First-principles data

one-shot HSE06 on r2SCAN+rVV10 orbitals and geometries predicts that a substrate-free ZrO2 film 6 cation layers thick, cut parallel to the (100) plane of the monoclinic P21/c crystal (1×2 cell, bare) (remark: not checked against measurements; the k-mesh can miss a band edge) has a depth of the bulk conduction band minimum below the mean vacuum level of the two faces of 3.20 eV.
r2SCAN+rVV10 gives a substrate-free HfO2 film 5 cation layers thick, cut parallel to the (111) plane of the monoclinic P21/c crystal (at +1.5% biaxial strain, bare) (remark: not checked against measurements; the k-mesh can miss a band edge) a depth of the bulk conduction band minimum below the mean vacuum level of the two faces of 2.76 eV.
r2SCAN+rVV10 predicts that a substrate-free Hf0.5Zr0.5O2 film 5 cation layers thick, cut parallel to the (111) plane of the monoclinic P21/c crystal (Hf and Zr in alternate planes, with 1 NH3 taken up on each face per 49 Å² cell) (remark: not checked against measurements; sensitive to the arrangement of H; the k-mesh can miss a band edge) has a depth of the bulk conduction band minimum below the mean vacuum level of the two faces of 1.83 eV.